Computed values

optB88-vdW run on rhombohedral LiScPb2O6 (space group R3), V_Li× center, 40-site supercell, all Δμ = 0 relative to the elemental phases (remark: doubtful: it includes the strain energy of another functional's geometry) finished: formation energy = 6.1 eV